Calculated properties

- rock-salt SrO: r2SCAN meta-GGA lattice thermal conductivity along a at 600 K by the Boltzmann equation in r2SCAN 5.91 W/(m K), lattice thermal conductivity along b at 600 K by the Boltzmann equation in r2SCAN 5.91 W/(m K), lattice thermal conductivity along c at 600 K by the Boltzmann equation in r2SCAN 5.91 W/(m K), free path beyond which half of the heat is carried at 600 K by the Boltzmann equation in r2SCAN 39.7 nm, mean lattice thermal conductivity with one isotope of each element at 600 K by the Boltzmann equation in r2SCAN 5.91 W/(m K), share of the heat-carrying phonons' scattering that is by four-phonon collisions at 600 K by the Boltzmann equation in r2SCAN 20.0 %